Simulation summary

Y2Ir3CuP4 in P-4m2, tetragonal, 193Ir Mössbauer effect; r²SCAN; site-averaged isomer shift δ_IS (rel. to Ir metal): 0.33 mm/s
Sr2Zn2In in Cmmm, orthorhombic; r²SCAN; average atomic basin volume of strontium from Bader analysis: 21.2 Å^3; average atomic basin volume of zinc from Bader analysis: 27.1 Å^3; average atomic basin volume of indium from Bader analysis: 43.7 Å^3
BaCdNiF6 in P-31c, trigonal; r²SCAN+U; electron eff. mass (ab plane): 0.56 m0; electron effective mass along [001]: 0.63 m0
CsEuAt3 in Cmcm, orthorhombic; r²SCAN+rVV10; electric field gradient V_zz at Cs: 2.05 ×10²¹ V/m²; EFG asymmetry parameter η at the Cs site: 0.07; modulus of the cesium nuclear quadrupole coupling e²Qq/h: 0.170 MHz; Cs NQR frequency ν_NQR (highest line): 0.036 MHz; electric field gradient V_zz at Eu: 1.74 ×10²¹ V/m²; EFG asymmetry parameter η at the Eu site: 0.30